DFT results

Calculations on the aqueous oxidation of the Ge-Si bond of Ge(SiH3)(OH)2-SiH3 (a cluster model of SiGe) by HO2⁻ (2 further explicit waters, etchant at 1 mol/L, multistep oxidation) with PBE0-D3(BJ)/SMD//B3LYP-D4 (remark: this method missed its lab check; ωB97M-V's barriers for Ge and SiGe are far above those from measured etch rates) yield an activation free energy at 25 °C (largest rise from the reactants or any earlier minimum, on or off the pathway) of 45.0 kJ/mol and a log10 of the per-bond transition state theory rate in s⁻¹ at 25 °C in 1 M etchant of 4.9.